Simulation summary

revTPSS predicts that Zn₅SeTe₄ (#160) has a hole mass (harmonic mean over directions) of 0.219 m_e.
SCAN gives Na₄AsBr (#139) a lowest optical phonon at the zone centre (negative if imaginary) of 28.28 cm⁻¹.
PBE gives Hf2Ti2NbN5 (R3m) (+1% biaxial strain in the (0001) plane) a strain normal to the (0001) plane of -0.871 %.
PBE gives Fe₂LaSrO₆ (#123) (ferromagnetic order) a density of states within about 0.2 eV of the Fermi level of 0.334 states/eV per atom, a spin polarisation near the Fermi level of -38.45 % and a largest spin moment on one atom of 2.868 μB.
PBE+D3 gives CuNa₂F₄ (#14) (+1.5% equibiaxial strain in (100)) (remark: doubtful) a hole mass (harmonic mean over directions) of 9.076 m_e.
HSE06 predicts that TiZrBa₂O₆ (#225) (at 5 GPa) has a computed smallest direct gap of 3.897 eV.
MACE-MPA-0 (machine-learned potential) predicts that TiAl₂BaO₆ (#123) has a bulk modulus of 171 GPa.
As measured, BiFeO3 (perovskite) has a saturation moment per atom of 0.01 μB (in a saturating field, 5 K, weak ferromagnetism of canted antiferromagnet, epitaxial film, SQUID magnetometry). mBJ predicts that rhombohedral BiFeO3 (R3c) (+3.6% biaxial strain in the (0001) plane, other dimensions held) has a net moment of 0.0 μB/atom.
PET-MAD-S 1.6+D3(BJ) (machine-learned potential) predicts that InGaAlN3 (P3m1) has an energy of formation of -0.8 eV/atom.
PET-OMAD-S (machine-learned potential) gives Ti2TaNbRu4 (P4/mmm) (+2% uniaxial strain along [110], other dimensions held) an energy relative to the unstrained cell of 5.248 meV/atom and a uniaxial stress, positive in tension of 5.591 GPa.
PBE gives ZnNi₃N (#221) (in the unit cell of Ni₃ZnC) a mean distance to the nearest neighbour of 2.042 Å and a mean distance from the N site to its 6 nearest neighbours of 1.885 Å.
PBEsol predicts that ZrHfO4 (P-4m2) has a computed band gap of 4.2 eV.
PBE gives a sheet of Sb2SSeTe (+1.5% biaxial strain in its plane) (remark: doubtful) an electron affinity of 4.4 eV.
PBE gives CuSrOF (#129) a computed band gap of 0.0 eV.
HSE06 gives a 2D sheet of CdZnCl₄ an ionization energy of 8.7 eV.
LDA predicts that MnTaH (#38) has a net moment of 0.4 μB/atom.
r²SCAN gives Ti₂ZrBa₃O₉ (#38) (+2% equibiaxial strain in (001)) a longest distance from Ti to its first shell of neighbours of 2.145 Å and a strain normal to the (001) plane of -0.911 %.
PBEsol gives InGaFe₆ (#123) (at 10 GPa) a net moment of 1.7 μB/atom.
PBE predicts that Mn₆GeSi (#123) (remark: not the ground state) has a volume of 12 Å³/atom.
SCAN predicts that KS (#189) has a volume of 30 Å³/atom.
optB88-vdW predicts that Sn₂InAg₉ (#187) has a computed band gap of 0.0 eV.
PBE gives ScBAs₂ (#8) (-3% equibiaxial strain in (001)) a longest distance from Sc to its first shell of neighbours of 3.343 Å.
PBE+U predicts that CsRbVF7 (Pmmn) has an energy of formation of -3.0 eV/atom.
PBE predicts that Ni₆ZrGe₃Si₃ (#187) has a volume of 13 Å³/atom.